Computed values

HSE06 hybrid DFT run on L12 TiPd3 (Pm-3m, no. 221), substitutional Na impurity at the Ti site, doped with 11.1% sodium (remark: doubtful: the average over energy may be far from the value at the Fermi level itself, and can even change the other way) finished: average DOS within approximately ±0.4 eV of the Fermi level = 0.183 states/eV per atom
OFR2 run on Y2BiO2 (I4/mmm, no. 139) finished: average DOS within approximately ±0.4 eV of the Fermi level = 0.129 states/eV per atom
MS1 run on Mg2Ti3AlS8 (R-3m, no. 166), substitutional Ag impurity at the Mg site, 1 out of 4 finished: average DOS within approximately ±0.4 eV of the Fermi level = 0.243 states/eV per atom, spin polarization ratio near the Fermi energy = 96.66 %, total spin moment per cell = 5 μB, largest local magnetic moment (spin contribution) = 0.846 μB
r2SCAN meta-GGA run on Sr2IrCoSi2 (P-4m2, no. 115), substitutional Pt impurity at the Ir site, 1 out of 4 finished: average DOS within approximately ±0.4 eV of the Fermi level = 0.480 states/eV per atom
DFT-LDA run on Fe6B2Si (Immm, no. 71), neutral Fe monovacancy (3-fold site), 36 atoms per supercell finished: average DOS within approximately ±0.4 eV of the Fermi level = 1.069 states/eV per atom, spin polarization ratio near the Fermi energy = -12.00 %, total spin moment per cell = 28.8 μB, largest local magnetic moment (spin contribution) = 1.665 μB
HSE06 hybrid DFT run on Ru2B3 (P63/mmc), Ta substituting for Ru, 1 in 16 finished: average DOS within approximately ±0.4 eV of the Fermi level = 0.163 states/eV per atom
MS-PBEl run on niobium diselenide (P6_3/mmc, no. 194) finished: average DOS within approximately ±0.4 eV of the Fermi level = 0.603 states/eV per atom
optB86b-vdW run on NbRu5NiAl5 (I-4m2, no. 119), neutral Al monovacancy (site 2 of 3), 24 atoms per supercell finished: average DOS within approximately ±0.4 eV of the Fermi level = 0.616 states/eV per atom